Simulation summary

r²SCAN predicts that N adatom on fcc Cu(110), one per surface cell (A = 108 Å² per surface cell) (remark: not checked against measurements) has a k∥-conserving fraction of electron reflection of 0.49 and an interband reflection probability of electrons of 0.00.

r2SCAN ΔSCF on r2SCAN+rVV10 geometries gives a surface Co atom (bonded to 7 Si, and to C of the adsorbate; 0.4 Å below the adsorbate-free surface's top heavy atom) beside reacted CF3COOH (split into OH (on Co and Si) and C2F3O (on Co and Si)) on clean Si-Co-Si trilayer-terminated CoSi2(111) (coverage = 0.91/nm2) (remark: its lab check passed, but had no case like this; other products may be lower) an EB(Co 2p3/2) − EB(substrate Co 2p3/2) of 0.49 eV, a Co 2p3/2 initial-state shift vs. the substrate line of 0.56 eV and a Co 2p3/2 XPS shift due to final-state effects, measured from the substrate's own peak of -0.07 eV.

r2SCAN-D4/SMD//B3LYP-D4 gives H2SO4-assisted hydrolysis of the Si–O bond in Si(OSiH3)2(CH3)-OSiH3 (a low-k organosilicate cluster model) in aqueous solution (associative route in 1 M pre-associated etchant with 3 extra explicit solvent waters) (remark: this method missed its lab check) a Gibbs free energy barrier at 25 °C (largest rise from the reactants or any preceding minimum) of 88.8 kJ/mol and a log₁₀(k_TST/s⁻¹) per bond (25 °C, [preassociated etchant] = 1 M) of -2.8.

B2GP-PLYP-D3(BJ)//ωB97X-D3(BJ) gives gaseous IrOCl2 (name: dichlorooxoiridium) (remark: not checked against measurements) an IE_v of 9.49 eV, an adiabatic ionization potential of 9.45 eV and an adiabatic electron affinity (EA_a) of 2.71 eV.